DFT results

1. RhAsSe [No. 198], at 10 GPa: PET-OMAD-S (machine-learned potential) volume 16.2 Å³/atom